Computed values

r²SCAN run on GaSiCN (space group P3m1) finished: calculated least direct gap = 3.33 eV